Compound & Space group & System & Method & Remark & Relative lowering of the 300 K lattice thermal conductivity [%] & 300 K thermal resistivity rise due to defects [m K/kW] \\
\hline
3C-SiC & F$\bar{4}$3m & Cd$_{Si}$, q = -2, defect density 1×10²⁰ cm⁻³, without phonon-carrier scattering & r²SCAN + T-matrix and Boltzmann transport & this method missed its lab check on dopants that give free carriers; the defect's scattering is probably a little low; may not be converged in the phonon mesh & 59 & 2.9 \\
α-Ga$_2$O$_3$ & R$\bar{3}$c & N$_{O}$, defect charge -1, conc. 1E20 cm-3, w/o free-carrier scattering, directional avg. & PBEsol (partly with r²SCAN force constants) + T-matrix and Boltzmann transport & the same calculation in r2SCAN missed its lab check on dopants that give free carriers; the defect's scattering is probably a little low & 2.1 & 1.4 \\
zinc-blende GaAs & F-43m & interstitial N, charge -1, no free-carrier scattering, 1e20 defects/cm³ & HSE06 (partly with r²SCAN force constants) + T-matrix and Boltzmann transport & the same calculation in r2SCAN missed its lab check on dopants that give free carriers; the defect's scattering is probably a little low; from a small supercell, whose images affect the defect strongly; rough, as an atom is too loosely held to be harmonic & 56 & 28 \\
alpha-Al2O3 & R-3c & Fe on Al's site, neutral, 5 unpaired electrons, 1e20 defects/cm³, averaged over directions & r²SCAN + T-matrix and Boltzmann transport & this method missed its lab check; leaves out scattering by the defect's spin or reorientation & 12 & 3.6 \\
w-AlN & - & nitrogen monovacancy (V_N), defect charge +1, conc. 1E20 cm-3, w/o free-carrier scattering, directional avg. & r²SCAN + T-matrix and Boltzmann transport & this method missed its lab check on dopants that give free carriers; the defect's scattering is probably a little low; a lower structure may have been missed; this charge state may not be the stable one & 47 & 2.5 \\
C & Fd-3m & N on C's site, charge -1, no free-carrier scattering, 1e20 defects/cm³ & r²SCAN + T-matrix and Boltzmann transport & this method missed its lab check on dopants that give free carriers & 61 & 0.65 \\
ZnInGaO$_4$ & R3m & Sn$_{Zn}$, orientationally averaged, ordered configuration, 1×10²⁰ cm⁻³ defects in the +2 charge state, without scattering by free carriers & PBEsol (partly with r²SCAN force constants) + T-matrix and Boltzmann transport & the same calculation in r2SCAN missed its lab check on dopants that give free carriers; the defect's scattering is probably a little low; the real, disordered material conducts heat much less well; probably a little high, from the phonon mesh & 12 & 6.1 \\
rock-salt MgO & - & N$_{O}$, q = -1, defect density 1×10²⁰ cm⁻³, without phonon-carrier scattering & r²SCAN + T-matrix and Boltzmann transport & this method missed its lab check on dopants that give free carriers; the defect's scattering is probably a little low & 4.9 & 0.96 \\
zinc-blende GeSi & - & W$_{Si}$, ordered structure, neutral charge state, 2 unpaired electrons, defect concentration 1×10²⁰ cm⁻³ & PBEsol (partly with r²SCAN force constants) + T-matrix and Boltzmann transport & the same calculation in r2SCAN missed its lab check; leaves out scattering by the defect's spin or reorientation; from a small supercell, whose images affect the defect strongly; the real, disordered material conducts heat much less well & 70 & 21 \\
c-In$_2$O$_3$ & - & C$_{O}$, charge state +4, off-site C (interstitial–vacancy-like), free-carrier scattering neglected, defect concentration 1×10²⁰ cm⁻³ & r²SCAN + T-matrix and Boltzmann transport & this method missed its lab check on dopants that give free carriers; the defect's scattering is probably a little low; the change in the bonds probably reaches beyond the atoms calculated; rough, as an atom is too loosely held to be harmonic & 36 & 42 \\
zinc-blende AlAs & - & Zn$_{i}$, q = +2, defect density 1×10²⁰ cm⁻³, without phonon-carrier scattering & PBEsol (partly with r²SCAN force constants) + T-matrix and Boltzmann transport & the same calculation in r2SCAN missed its lab check on dopants that give free carriers; the defect's scattering is probably a little low & 54 & 16 \\
zinc-blende InP & - & Pb$_{In}$, q = +1, defect density 1×10²⁰ cm⁻³, without phonon-carrier scattering & HSE06 (partly with r²SCAN force constants) + T-matrix and Boltzmann transport & the same calculation in r2SCAN missed its lab check on dopants that give free carriers; the defect's scattering is probably a little low & 56 & 18 \\